Computed values

WMoN2 in P63/mmc by GGA-PBE => length of lattice vector a 2.863 Å, c-axis length 11.48 Å
ordered Cd0.5Zn0.5Te in Pmm2, #25 by GGA-PBE => length of lattice vector a 4.512 Å, cell length b 4.512 Å, c-axis length 19.32 Å
WReO6 in Pmma, #51 by GGA-PBEsol => length of lattice vector a 5.333 Å, cell length b 3.773 Å, c-axis length 10.67 Å
ScCu2InO4 in C2/m, #12, N on the O site (NO) (site 1 of 2), biaxially strained by -0.75% in the ordered crystal's own (001) plane, 1 out of 16 by GGA-PBEsol => length of lattice vector a 11.47 Å, cell length b 3.229 Å, c-axis length 5.710 Å, mean distance between the dopant and the closest atom 1.775 Å, volumetric strain based on volume per atom 0.200 %
ordered In0.75Ga0.25Se in P3m1, #156, with -2% equibiaxial strain applied parallel to (0001) by PBE+D3(BJ) => length of lattice vector a 3.883 Å, c-axis length 16.73 Å
TaNbO5 in P2/m, #10, Hf on the Ta site (HfTa), 1 of 4 replaced by r²SCAN => length of lattice vector a 3.864 Å, cell length b 7.722 Å, c-axis length 6.801 Å, ⟨d⟩ from the doped site to its 6 NNs 2.070 Å, volumetric strain based on volume per atom 1.349 %
La3PTe2 in I4/mmm, #139 by GGA-PBEsol => length of lattice vector a 4.415 Å, c-axis length 18.86 Å, D_calc 6.348 g/cc, nearest-neighbor distance averaged over all atoms 2.998 Å, shortest interatomic distance d_min 2.858 Å
Ta2AsP in Imm2 by GGA-PBEsol => length of lattice vector a 3.349 Å, cell length b 3.389 Å, c-axis length 11.45 Å, D_calc 11.96 g/cc, nearest-neighbor distance averaged over all atoms 2.535 Å, shortest interatomic distance d_min 2.506 Å